Computed values

With HSE06-D3(BJ)//r²SCAN+rVV10, we obtain for the etch step (*Si)SiCl3 + H2O(g) → *SiH + SiCl3(OH)(g) (H2O breaking the last Si-Si back bond) on Si(111) surface with each topmost Si atom bonded to one H atom (1.15 nm² supercell) (remark: its k-points omit Γ, so the gap may be too wide) a vacuum-referenced energy of the slab's lowest unoccupied state after reaction and desorption of any volatile product of -3.43 eV.